With r2SCAN + transition-state theory, we obtain for hydrogen interstitial (H_i) in low-density amorphous InGaZnO4, density 4.75 g/cc (N = 168 atoms, sample 1) (remark: a learned potential made the glass; not checked against measurements) a ratio of the proton's diffusivity to the deuteron's (at 100 °C) of 2.9, a ratio of the proton's diffusivity to the deuteron's (at 200 °C) of 2.4, a ratio of the proton's diffusivity to the deuteron's (at 300 °C) of 2.1 and a ratio of the proton's diffusivity to the deuteron's (at 400 °C) of 2.0.